Simulation summary

With r2SCAN+rVV10, we obtain for Ce₄B₂C₃N (Amm2) a cell volume per atom of 14.7 Å³ per atom.